Calculated properties

1. product complex of the gas-phase reaction Si(CH3)2(N(CH3)2)2 + Si(CH3)(OSiH3)3 → Si(CH3)3(N(CH3)2) + Si(OSiH3)3(N(CH3)2), singlet; second reactant: a molecular model of a methyl; surface modeled: a low-k organosilicate: r2SCAN-D4//ωB97X-D3(BJ) (remark: not checked against measurements) enthalpy change from the free reactants at 298 K -20.2 kJ/mol
2. rhombohedral yttrium oxide fluoride (No. 166), substitutional Ti on the Y site: DD-RSH-CAM (remark: less sure for a partly filled d or f shell; the host's gap may be too wide; this method missed its lab check) (+/0) CTL above the VBM 4.97 eV, (+/0) CTL below the CBM 3.56 eV, (0/-) CTL above the VBM 6.18 eV, (0/-) CTL below the CBM 2.34 eV